Simulation summary

With optB88-vdW//rev-vdW-DF2, we obtain for the reaction PtCl* → Pt* + Cl* on Si-terminated PtSi(011) (axes b < a < c) (remark: this method puts whole depositions too far uphill) a reaction energy at infinite separation of the adsorbed species of -0.36 eV.
Calculations on the reaction O-H* + Ta(NMe2)5 → O-Ta(NMe2)4* + HNMe2 (Ta(NMe2)5 = pentakis(dimethylamido)tantalum) at a full inhibitor layer of bis(dimethylamino)dimethylsilane (bound by SiMe2(NMe2)2 + H* → SiC4H12N* + C2H7N; 2.1 per nm²) on amorphous SiO<sub>2</sub> film surface with an areal OH density of 4.1/nm² (1.45 nm² supercell) with r²SCAN+rVV10 (remark: not checked against measurements; one patch of a glass that a learned potential made; the slab has a lower form) yield an adsorbed-product state energy with respect to the isolated reactants of 0.07 eV and a reaction energy including product desorption, relative to the separated reactants of 0.68 eV.
With optB88-vdW//r²SCAN+rVV10, we obtain for the reaction O-H* + SiMe3(NMe2) → O-SiMe3* + HNMe2 (SiMe3(NMe2) = (dimethylamino)trimethylsilane) on amorphous HfO2 with 6.7 OH per nm² (1.19 nm² cell) (remark: not checked against measurements; one patch of a glass that a learned potential made; other bonds change too) a reaction energy including product desorption, relative to the separated reactants of -0.53 eV and a by-product desorption energy of 0.68 eV.
Calculations on the reaction cyclo[C(CCH2)CCHCHCH]* → cyclo[CCCHCHCH]* + CH2C* on Si-terminated NiSi2(111) with rev-vdW-DF2 (remark: not checked against measurements) yield a reaction energy at infinite separation of the adsorbed species of 0.53 eV.
With r²SCAN+rVV10//rev-vdW-DF2, we obtain for breakdown of CH<sub>2</sub>C already adsorbed on iridium (211) into CH<sub>2</sub>* and adsorbed C (remark: not checked against measurements) a reaction energy at infinite separation of the adsorbed species of -0.09 eV.
With RPBE//r²SCAN+rVV10, we obtain for the reaction RuCp2 → Ru(C5H5)* + C5H5* (dissociative adsorption) on bare Rh(111) surface (0.99 nm² surface cell) (remark: not checked against measurements; its electronic state is in doubt; r2SCAN+rVV10's magnetism here may be an artefact) an energy of reaction, from isolated reactants to product of -0.14 eV and a best-site reaction energy, separated reactants to product (best of the sites found) of -0.46 eV.
With rev-vdW-DF2, we obtain for SiCl<sub>2</sub>OH(a) → SiCl<sub>2</sub>(a) + OH(a) at the Si-terminated WSi<sub>2</sub>(112) surface, tetragonal polymorph (remark: not checked against measurements) a reaction energy at infinite separation of the adsorbed species of -0.19 eV.
Calculations on the reaction Me-amd* → CH3NC(CH3)NCH2* + H* on Ru(10-15) (Me-amd: N,N'-dimethylacetamidinate) with RPBE//rev-vdW-DF2 (remark: not checked against measurements) yield a reaction energy at infinite separation of the adsorbed species of -0.09 eV.
With rev-vdW-DF2, we obtain for the surface dissociation step Al(CH<sub>3</sub>)<sub>2</sub>ClI* + * → Al(CH<sub>3</sub>)<sub>2</sub>I* + Cl* on Al/Sc-terminated Al<sub>3</sub>Sc(111) (remark: this method puts whole depositions too far uphill) a reaction energy at infinite separation of the adsorbed species of -0.22 eV.
Calculations on the reaction Ti(CH3CH(CH3)O)2(NH2)* → Ti(CH3CH(CH3)O)2* + NH2* on N/Ti-terminated TiN(100) with r²SCAN+rVV10//rev-vdW-DF2 (remark: this method puts whole depositions too far uphill) yield a reaction energy at infinite separation of the adsorbed species of 1.09 eV.
Calculations on the reaction CCCC* → 2 C2* on Al-terminated Al3Ta(110) with r²SCAN+rVV10//rev-vdW-DF2 (remark: not checked against measurements) yield a reaction energy at infinite separation of the adsorbed species of 0.36 eV.
With RPBE//r²SCAN+rVV10, we obtain for the reaction H* + H* → H2(g) (recombinative desorption) at the two atoms of one dimer (Si-H and Si-H) on hydrogen-passivated silicon (001) 2×1 surface with one Sb neighbour in the top layer, at the nearest equivalent site not bonded to the reaction site (no H bonded to Sb, surface unit cell of 2.36 nm²) (remark: not checked against measurements) a ΔE<sub>rxn</sub> (separated products) of 1.83 eV, a reaction energy to the adsorbed products, before desorption of 1.85 eV and a product desorption energy of -0.02 eV.
Calculations on the reaction Si-N + NH3 → Si-NH2 + H-N of one molecule with one Si-N bond in amorphous SiOCN (hydrogen content 11 at.%, cell composition Si<sub>40</sub>O<sub>40</sub>N<sub>18</sub>C<sub>10</sub>H<sub>14</sub>) (single representative site, d(Si–N) = 1.77 Å, attacked Si coordination: 1 O + 3 N, leaving N coordination: 3 Si, ∠Si–N–Si = 119° and 122° to the breaking bond) with PBE0-D3(BJ) on r²SCAN+rVV10 geometries (remark: the same calculation in r2SCAN+rVV10 missed its lab check on reaction energies; the glass is a bond-switching model) yield a reaction energy relative to the gas-phase molecule and the pristine glass (negative = exothermic) of 1.22 eV.
Calculations on the reaction Si(CH3)3(N(CH3)2)* → Si(CH3)2(N(CH3)2)* + CH3* on Mo(110) with optB88-vdW//rev-vdW-DF2 (remark: not checked against measurements) yield a reaction energy at infinite separation of the adsorbed species of -1.23 eV.
Calculations on the reaction CoCp(CO)2 → CoC7H5O2* (in which the surface's Si-N bond parts; CoCp(CO)2 = dicarbonyl(cyclopentadienyl)cobalt) on amorphous Si3N4 with 4.3 NH2 and 4.3 NH per nm² (1.16 nm² cell) with optB88-vdW//r²SCAN+rVV10 (remark: not checked against measurements; its edge-sharing tetrahedra may be unusually reactive; one patch of a glass that a learned potential made; the slab has a lower form) yield an E(adsorbed products) − E(separated reactants), with the surface annealed of -0.77 eV.
Calculations on the reaction SiCH3* → CH3* + Si* on Si-terminated C54-TiSi2(111) with optB88-vdW//rev-vdW-DF2 (remark: not checked against measurements; the surface itself rearranges) yield a reaction energy at infinite separation of the adsorbed species of 0.30 eV.
Calculations on the reaction [C6H6N]* + HfCl4 → Cl* + [C6H6N]HfCl3 at a full inhibitor layer of aniline (bound by aniline + OH* → C6H6N* + H2O; 4.2 per nm²), less one molecule per cell, on Cu2O(100) with 5.6 bridging OH per nm² (a model of copper's native oxide) (1.43 nm² cell) with HSE06-D3(BJ)//r²SCAN+rVV10 (remark: not checked against measurements; a surface atom is drawn up, over an unknown barrier) yield a reaction energy including product desorption, relative to the separated reactants of 0.43 eV.
With r²SCAN+rVV10, we obtain for the etch step (*Si)GeCl3 → *SiCl + GeCl2(g) (GeCl2 leaving; once the site has reacted with 2 HCl) on Si<sub>0.5</sub>Ge<sub>0.5</sub>(100)-(2×1):Cl (one Cl per dimer atom) (1.22 nm² cell, at the germanium atom that initially has bonds of 2.15, 2.16 and 2.16 Å to chlorine and 2.45 Å to silicon and loses the 2.16 and 2.45 Å bonds) (remark: not checked against measurements; includes the strain of a crowded layer; may include the relief of strain in an etched pit; one random arrangement of the alloy) a reaction energy (to the adsorbed products, before desorption) of -0.13 eV.
With optB88-vdW//rev-vdW-DF2, we obtain for breakdown of COH already adsorbed on copper (111) into OH* and adsorbed C (remark: not checked against measurements) a reaction energy at infinite separation of the adsorbed species of 0.95 eV.
Calculations on SiClOH(a) → OH(a) + SiCl(a) at the Si-terminated MoSi<sub>2</sub>(112) surface, tetragonal polymorph with r²SCAN+rVV10//rev-vdW-DF2 (remark: not checked against measurements; the surface itself rearranges) yield a reaction energy at infinite separation of the adsorbed species of -0.21 eV.
With r²SCAN+rVV10//rev-vdW-DF2, we obtain for HCN* → CN* + H* on the Al-terminated θ-CuAl<sub>2</sub>(001) surface (remark: not checked against measurements; the surface itself rearranges) a reaction energy at infinite separation of the adsorbed species of 0.27 eV.
Calculations on the etch step (*Si)SiCl3 → *SiCl + SiCl2(g) (SiCl2 leaving; once the site has reacted with 2 HCl) on Si(100)-(2×1) passivated with one Cl per dimer atom (two per dimer) (1.18 nm² surface cell) with HSE06-D3(BJ)//r²SCAN+rVV10 (remark: not checked against measurements; includes the strain of a crowded layer) yield a reaction energy to the adsorbed products, before desorption of 0.98 eV.
With PBE0-D3(BJ) on r²SCAN+rVV10 geometries, we obtain for the reaction Si-C + H2 → Si-H + H-C of one molecule with one Si-C bond in hydrogen-free a-SiOC containing 9 at.% carbon (Si<sub>42</sub>C<sub>10</sub>O<sub>64</sub> cell) (at one bond of length 2.05 Å chosen for a low saddle-point energy, nearest neighbours 2 O and 2 C for the attacked Si and 4 Si for the leaving C (at 100°, 101° and 113° relative to the bond)) (remark: the same calculation in r2SCAN+rVV10 missed its lab check on reaction energies; the glass is a bond-switching model) a reaction energy relative to the gas-phase molecule and the pristine glass (negative = exothermic) of -0.29 eV.
With rev-vdW-DF2, we obtain for the surface reaction SiHN(CH<sub>3</sub>)<sub>2</sub>_ads → N(CH<sub>3</sub>)<sub>2</sub>_ads + SiH_ads on Mo<sub>5</sub>Si<sub>3</sub>(110), Si termination (remark: not checked against measurements) a reaction energy at infinite separation of the adsorbed species of -0.31 eV.